Crystal, Symmetry, Case, Theory, Remark, Effective mass of electrons [mₑ]
HfSn3Se6S2, -, "2D sheet, strained -0.75% along both in-plane axes", DFT-PBEsol, doubtful: the gap is so narrow that the bands may be inverted, 0.39
beta-Li2SO4, "P21/c, No. 14", "ε_[010] = -2.25%, uniaxial", DFT-r2SCAN, -, 0.63